Calculated properties

WC predicts that LiGaC4N4 (space group P-43m) has a softest optical mode frequency at q = 0 (negative if unstable) of 56.02 cm⁻¹.